SiO<sub>2</sub>(101) (α-cristobalite, 4.9 single silanols/nm²), band of the Si-O stretch of OH bonded to Si (mixed with the bend of OH bonded to Si; motion of the slab's own bonds; the 2nd highest in wavenumber of 3 such; 3 modes per cell) at the reacting site after the step O-H* + SiPh(OMe)3 → O-SiPh(OMe)2* + MeOH, 1.6 nm² supercell by r2SCAN+rVV10 (remark: such values missed their lab check in r2SCAN+rVV10; the product may have lower forms) → harmonic vibrational frequency of the band's lowest mode 955 cm⁻¹, ω<sub>harm</sub> (highest mode of the band) 971 cm⁻¹, harmonic wavenumber for polarization perpendicular to the surface 956 cm⁻¹, harmonic vibrational frequency (E ∥ surface) 961 cm⁻¹